DFT results

Ba2YMgSb3 (P63/mmc), temperature: 600, bands: hse06, carriers: electrons, doping: 19 | perturbation theory (r2SCAN) | electronic permittivity, as AMSET was given it: 11.8
parawollastonite (calcium metasilicate) (P2₁/c, no. 14) | DFT (r2SCAN) | bulk modulus: 103 GPa [measured: CaSiO3 (perovskite, Pm-3m): bulk modulus 232 GPa (298 K, isothermal)]